r2SCAN-D4//ωB97X-D3(BJ) run on gas-phase abstraction reaction of O atoms with Nb(CH3)3Cl2 to give Nb(CH2)(CH3)2Cl2 and OH (remark: the same calculation in ωB97M-V missed its lab check on activation energies) finished: activation enthalpy at 298 K (from separated reactants, triplet path) = -26.8 kJ/mol
r²SCAN run on amorphous oxide with a metal composition of In:Ga:Zn = 1:1:2, In atom (bonded to 5 O; to 6 O without the defect; 2.31 Å from the defect) at an O vacancy (charge +2; the missing O was bonded to 2 In and 2 Zn; nearest metals Zn at 2.3 Å, In at 2.3 Å, In at 2.4 Å, Zn at 2.9 Å and Zn at 3.2 Å) (remark: such values missed their lab check, which had only other elements; a learned potential made the glass; includes a lasting rearrangement of the glass) finished: quadrupole coupling C_Q of ¹¹⁵In = -297 MHz, field-gradient asymmetry η = 0.41
rev-vdW-DF2 run on Mg on Mo's site in free-standing monolayer 2H-MoSe2 (remark: a lower bound, as the guest's own compounds aren't counted; not checked against measurements) finished: formation energy when neutral (Mo-rich, with Mg from hcp Mg) = 2.95 eV, formation energy when neutral (Se-rich, with Mg from hcp Mg) = 1.10 eV
CCSD(T)//ωB97X-D3(BJ) run on the gas-phase protolysis IrCl3 + N2H4 → Ir(NH2NH)Cl2 + HCl (remark: the same calculation in ωB97M-V missed its lab check on activation energies; strong spin-orbit coupling is left out; its basis overbinds saddles with such heavy atoms, so the barrier is probably too low) finished: transition-state enthalpy at 298 K (relative to the separated reactants, triplet path, step 2 of 2) = -69.8 kJ/mol
r²SCAN run on Al3Ru2 [I4/mmm], vacancy-mediated Au diffusion, on Ru's site, paired with a vacancy of Ru (remark: this method missed its lab check; an upper bound) finished: activation energy of diffusion at a fixed vacancy concentration = 3.19 eV
HSE06 ΔSCF run on bilayer of a-Al2O3 on top of a-InGaZnO4, O atom (bonded to 2 Al at 1.70 to 1.71 Å with an angle of 143°; 2.8 Å from the defect's centre; 2.1 Å into the amorphous Al2O3 from the interface) at an O vacancy with added N (charge 0; spin moment 1 μB; 1.4 Å into the amorphous Al2O3 from the interface) in a stack (remark: atoms' shifts narrowly missed their lab check; one small model of the interface; the mean of any spin-split line) finished: core-level O 1s binding-energy shift (relative to the same atom without the defect) = -0.08 eV
transition-state theory on rev-vdW-DF2 on r2SCAN+rVV10 geometries run on one Br atom on unsupported pristine monolayer MoS2 in the 1H phase (remark: not checked against measurements; bonds of the sheet break open; new bonds form within the sheet; the top may be in a higher spin state; the atom probably desorbs more easily than it passes; rough, by a factor of ten or more; no tunnelling) finished: log10 of the rate of crossing the barrier through the sheet in s⁻¹ (from where it lands, 25 °C) = -128.9, log10 of the rate of crossing the barrier through the sheet in s⁻¹ (from where it lands, 400 °C) = -50.9
r²SCAN run on amorphous Ga-Zn oxide (Ga:Zn = 5:1), O atom (bonded to 3 Ga and 1 Zn at 1.88 to 2.35 Å), defect-free, quenched sample 7 (remark: such values missed their lab check; a learned potential made the glass) finished: quadrupole coupling C_Q of ¹⁷O = 4.23 MHz, field-gradient asymmetry η = 0.40
PBEsol ΔSCF on r2SCAN+rVV10 geometries run on bare β-Si3N4(0001), F atom (bonded to C, and to Si of the surface) of intact adsorbed octafluorocyclobutane, coverage 0.67 per nm² (remark: its lab check passed, but had no case like this; the surface is metastable, as it has a lower form; at best metastable, as a reacted form is lower) finished: core-level F 1s binding energy (from the vacuum level of the adsorbate-free surface, calibrated to one measured line) = 694.70 eV
HSE06 on r2SCAN geometries run on amorphous InZnO_x (In/Zn = 1/3), Zn atom (bonded to 4 O at 1.95 to 2.00 Å) (the higher in coupling of 2 such), defect-free, quenched sample 7 (remark: such values missed their lab check; a learned potential made the glass) finished: quadrupole coupling C_Q of ⁶⁷Zn = 17.4 MHz
r2SCAN+rVV10 run on 6-layer MoS2 in AbA BcB AbA CaC AbA BcB stacking, sites lettered from the bottom, anions in capitals (remark: not checked against measurements) finished: share of the valence band maximum on layer 6 from the bottom = 2 %, conduction band minimum relative to the vacuum above (at K) = -4.499 eV, share of the conduction band minimum on layer 1 from the bottom = 0.00 %, share of the conduction band minimum on layer 2 from the bottom = 0.00 %, share of the conduction band minimum on layer 3 from the bottom = 0.00 %, share of the conduction band minimum on layer 4 from the bottom = 100 %
r²SCAN run on AlV2C [P6_3/mmc], mode I cleavage on (0001), MAX-phase structure, cut between atomic planes 2.15 Å apart, with V outermost on one side and Al on the other (remark: not checked against measurements; r2SCAN probably overstates the clean faces' magnetism) finished: relaxed work of separation (both faces together, in the 1×1 cell) = 5.00 J/m², rigid work of separation (both faces together, unrelaxed) = 5.04 J/m², peak traction (in rigid separation) = 31.7 GPa, opening at the peak traction = 0.69 Å, rigid work of separation per broken bond = 0.75 eV
CCSD(T) with measured sublimation enthalpies run on reaction Cu(P(CH3)3)(acac)(g) + Al(CH3)3(g) → Cu(s) + Al(acac)(CH3)2(g) + P(CH3)3(g) + CH3(g), acac: acetylacetonate finished: reaction enthalpy at 298 K = -0.41 eV
PBE0-D3(BJ)//ωB97X-D3(BJ) run on gas-phase dissociation Co(CO)(NO)(NMe3) → Co(NO)(NMe3) + CO (remark: not checked against measurements) finished: bond dissociation energy at 0 K = 1.50 eV
transition-state theory on RPBE//r2SCAN+rVV10 run on hydroxylated bixbyite In2O3(111) with 3.4×10¹⁴ cm⁻² bridging OH groups, reaction O-H* + SnBr4 → O-SnBr3* + HBr (first ligand exchange), 1.78 nm² cell (remark: r2SCAN+rVV10 missed its lab check on barriers; a lower path may exist; the products lie above the transition state; the saddle may be that of another motion) finished: log10 of the rate of crossing the barrier in s⁻¹ (from the gas at 1 Torr, per free site, 300 °C) = -8.9, log10 of the rate of crossing the barrier in s⁻¹ (from the gas at 1 Torr, per free site, 400 °C) = -7.5, log10 of the rate constant of crossing the barrier in s⁻¹ (from an intermediate, 100 °C) = -4.9, log10 of the rate constant of crossing the barrier in s⁻¹ (from an intermediate, 200 °C) = -1.0, log10 of the rate constant of crossing the barrier in s⁻¹ (from an intermediate, 300 °C) = 1.5, log10 of the rate constant of crossing the barrier in s⁻¹ (from an intermediate, 400 °C) = 3.3
HSE06-D3(BJ)//r2SCAN+rVV10 run on α-AlF3(01-12) at the pentacoordinated surface site, ligand transfer F* + SiCl3(CH3) → Cl* + SiFCl2(CH3), which hands Cl to a top Al atom (originally bonded to 5 F), 1.92 nm² cell (remark: not checked against measurements) finished: adsorption energy before reaction (negative if bound) = -0.80 eV, reaction energy (from the separated reactants to the adsorbed products, before desorption) = -0.64 eV
r²SCAN run on a Ga vacancy near the interface of Al2SiO5 on GaN(0001), 4.1 Å into the GaN from interface 2, the N face, (000-1), of GaN against Al2SiO5, at a site bonded to 4 N, Fermi level at the VBM of GaN, against α-Ga (remark: one site in one model; includes a wider rearrangement of the stack; an unsure charge correction; not checked against measurements) finished: formation energy (charge +4) = 6.36 eV
rev-vdW-DF2 run on reaction Ru(acac)* + H* → Ru* + Hacac* on Al/Ru-terminated RuAl(110), Hacac: acetylacetone (enol), acac: acetylacetonate (remark: this method missed its lab check; the saddle is only one stage's, and another may be higher; a much lower path may exist; DFT didn't follow the whole path) finished: activation barrier from the separately adsorbed reactants = 1.99 eV
LAK on r2SCAN geometries run on amorphous Ga-Zn oxide (Ga:Zn = 1:1), Zn atom (bonded to 4 O; 2.69 Å from the defect) at interstitial H (charge +1; as a hydroxyl; nearest metals Ga at 2.4 Å, Zn at 2.7 Å, Ga at 2.8 Å, Zn at 2.8 Å and Ga at 3.4 Å) (remark: such values missed their lab check; a learned potential made the glass; the sign means little, as η is near 1) finished: quadrupole coupling C_Q of ⁶⁷Zn = -26.1 MHz
HSE06 on r2SCAN geometries run on amorphous oxide with a metal composition of In:Ga:Zn = 1:4:1, O atom (bonded to 2 Ga and 1 Zn at 1.82 to 2.06 Å), defect-free, quenched sample 5 (remark: such values missed their lab check; a learned potential made the glass) finished: quadrupole coupling C_Q of ¹⁷O = 4.95 MHz
r²SCAN run on K atom occupying an Ta site in amorphous Ta39Al14N47, mean over sites (remark: a learned potential made the glass) finished: Bader charge of K = 0.64 e, Bader volume of K = 14.1 Å³, magnetic moment of K = 0 μB, distance from K to its nearest atom = 2.39 Å
r2SCAN on HSE06 geometries run on zircon (ZrSiO4), La-for-Zr substitution neighboring a F-for-O substitution (La_{Zr}–F_{O}), charge -1, spin 1/2, about Cs symmetry, nucleus: Zr with 7 O at 2.14 to 2.35 Å and 1 F at 2.38 Å, with the most spin (remark: hardly checked against measurements for such a metal; this charge is never the stable one; much of the isotropic part may be the PAW potential's error; the isotropic part is numerically unsure by about 3 MHz; the orbital term is left out, and may be large; the isotropic part lacks core polarization; in a test radical the isotropic part was over 25% off the all-electron value) finished: isotropic ⁹¹Zr hyperfine coupling a = 180 MHz
transition-state theory on RPBE-D3(0) on r2SCAN+rVV10 geometries run on one He atom on free-standing monolayer 1H-WS2 with a vacancy of one W and three of its S neighbours (cut from the upper face) (remark: not checked against measurements; the defect has reconstructed, with an atom moved to another site; rough, by a factor of ten or more; no tunnelling) finished: log10 of the rate of crossing the barrier through the sheet in s⁻¹ (per opening, from the gas at 1 bar, 25 °C) = -26.4, log10 of the rate of crossing the barrier through the sheet in s⁻¹ (per opening, from the gas at 1 bar, 400 °C) = -7.9
RPBE//rev-vdW-DF2 run on RuO4 on CO-precovered Ru(0001) (5.9 CO/nm²), 1.02 nm² cell (remark: the same calculation in rev-vdW-DF2 missed its lab check on clean surfaces; an adsorbed state may be short-lived; it may split as it lands) finished: adsorption energy (negative if bound) = -1.34 eV
binary-encounter-Bethe (BEB) theory on G0W0 levels//ωB97X-D3(BJ) run on gaseous Hf(OiPr)4, name: tetraisopropoxohafnium (remark: not checked against measurements) finished: electron-impact ionization rate coefficient (Maxwellian electrons, kT = 2 eV) = 9.1e-16 m³/s, electron-impact ionization rate coefficient (Maxwellian electrons, kT = 3 eV) = 8.1e-15 m³/s, electron-impact ionization rate coefficient (Maxwellian electrons, kT = 5 eV) = 5.7e-14 m³/s, electron-impact ionization rate coefficient (Maxwellian electrons, kT = 10 eV) = 3.1e-13 m³/s
r²SCAN run on ZrHfO4 [Cmmm], Ba-for-Zr substitution (Ba_{Zr}) (remark: this charge state isn't settled) finished: distance from the Ba atom to its nearest neighbour, O (charge +2) = 2.38 Å, displacement of the Ba atom from the lattice site (charge +2) = 0.80 Å, distance from the Ba atom to its nearest neighbour, O (charge -1) = 2.40 Å, displacement of the Ba atom from the lattice site (charge -1) = 0.52 Å, distance from the Ba atom to its nearest neighbour, O (charge -2) = 2.41 Å, displacement of the Ba atom from the lattice site (charge -2) = 0.35 Å
PBEsol on HSE06 geometries run on sapphire (Al2O3), interstitial Cu atom neighboring a Ca-for-Al substitution (Cu_{i}–Ca_{Al}), charge +1, spin 1/2, about C1 symmetry, nucleus: Ca with 6 O at 2.06 to 2.31 Å, part of the defect, 3.86 Å from the atom with the most spin finished: quadrupole coupling eQVzz/h of ⁴³Ca = -4.09 MHz, net spin on the atom (in its Voronoi cell) = 0.003 electrons
r2SCAN + one-dimensional multiphonon theory with HSE06 coupling run on m-HfO2, interstitial O neighboring an interstitial H atom (O_{i}–H_{i}), net spin 0 μB at charge +1 and 1 μB at charge 0, in a metastable form at charge 0 (remark: one charge is never the lowest (negative U); from an extrapolated curve; other routes probably dominate; such values missed their lab check badly, and real capture can be far faster) finished: direct multiphonon capture cross-section at 300 K (electron capture at charge +1) = 2.1e-14 cm²
r²SCAN run on 4H-SiC [P63mc], Mg on Si's site next to interstitial C, in its lowest form at each charge (remark: not checked against measurements) finished: relaxation volume (charge -2, Fermi level at the valence band top) = 18.4 Å³, relaxation volume (charge -2, Fermi level at the conduction band bottom) = 17.6 Å³, slope of the formation energy with tensile biaxial strain in the (001) plane (charge -2, Fermi level at the valence band top) = -440 meV/%, slope of the formation energy with tensile strain under uniaxial stress along [100] (charge -2, Fermi level at the valence band top, minimum over orientations) = -294 meV/%, slope of the formation energy with tensile strain under uniaxial stress along [100] (charge -2, Fermi level at the valence band top, maximum over orientations) = -117 meV/%
r2SCAN+rVV10 run on vacancy-compensated layered hexagonal AlN (buckling fixed at zero, 12.5 cation% Mg, 4.17% of N sites vacant), stress-free, one quasi-random Al42Mg6N46 cell finished: effective coordination number of Al = 4.6, mean bond length of Al = 1.944 Å, effective coordination number of Mg = 4.0, mean bond length of Mg = 2.029 Å, effective coordination number of N = 4.6, mean bond length of N = 1.952 Å
r²SCAN run on amorphous InGaO_x (In/Ga = 1/1), O atom (bonded to 1 In and 2 Ga at 1.82 to 2.11 Å), defect-free, quenched sample 6 (remark: such values missed their lab check; a learned potential made the glass) finished: quadrupole coupling C_Q of ¹⁷O = 4.57 MHz, field-gradient asymmetry η = 0.59
r2SCAN+rVV10//rev-vdW-DF2 run on Sc(N(CH3)2)3 adsorbed on Al/Sc-terminated Al3Sc(111) precovered with 5.4 C2H5 per nm², 2.03 nm² cell (remark: the same calculation in rev-vdW-DF2 missed its lab check on clean surfaces; it binds differently on the clean surface) finished: change in adsorption energy from the clean surface (positive if weaker) = 1.90 eV